DFT results

When interstitial H near the Si3N4/Al0.25Ga0.75N interfaces on both polar faces (1.7 Å into the amorphous Si3N4 from interface 1, the metal face, (0001), of Al0.25Ga0.75N against Si3N4, bonded to 1 N at charge +1, bonded to 1 Ga at charge -1) is calculated with DFT (r2SCAN) (remark: one site in one model; a metastable level in HSE06; the H stays a proton, with its electrons on the stack's own atoms; the same calculation in HSE06 missed its lab check), the defect transition level (0/-1) above E_V of Al0.25Ga0.75N is 2.07 eV.

When monoclinic (P21/c) ZrO2 with Y on 6.25% of the cation sites and compensating vacancies on 1.56% of the O sites (stress-free, one quasi-random Zr30Y2O63 cell) is calculated with DFT (r2SCAN), the direction-averaged clamped-strain static permittivity is 19.7, the average high-frequency dielectric constant ε_∞ is 4.75, the smallest principal component of the clamped static dielectric tensor is 16.7, the intermediate principal component of the static permittivity tensor (clamped) is 20.3 and the highest principal static relative permittivity at constant strain is 22.0.

We ran LAK + Boltzmann transport with a constant mean free path on La2Rh2Cd in No. 127 (cell and coordinates from the r²SCAN meta-GGA) (remark: not checked against measurements) and found that its transverse ordinary magnetoresistance Δρ/ρ_0 (three-axis mean, B × mean free path = 100 T·nm) is 2.3 %, its transverse ordinary magnetoresistance Δρ/ρ_0 (three-axis mean, B × mean free path = 1000 T·nm) is 47 %, its longitudinal Lorentz-force magnetoresistance Δρ/ρ_0 (three-axis mean, B × mean free path = 100 T nm) is 1.1 % and its longitudinal Lorentz-force magnetoresistance Δρ/ρ_0 (three-axis mean, B × mean free path = 1000 T nm) is 25 %.

When one Pd atom on an ideal, vacancy-free GaS ML membrane (freestanding) (at the highest point of the minimum-energy path through the sheet) is calculated with r²SCAN+rVV10, the ΔE_def(sheet) is 1.07 eV.